Simulation summary

When a neutral Ge-on-Pd antisite (site 1 of 2) in PdNiGeSi (Pm) (32-atom cell, from the pure elements) is calculated with PET-OMat-S (machine-learned potential), the defect formation energy is 2.41 eV.
When the (11-20) surface of MgZn2S2Se (P3m1) (5.9 Å film) is calculated with PET-OMAD-S+D3(BJ) (machine-learned potential), the surface energy is 0.77 J/m².